Computed values

Compound  Symmetry  Functional  Formation energy [eV/atom]
PtNiGeSi  Pmn21, No. 31  SevenNet-l3i5 (machine-learned potential)  -0.51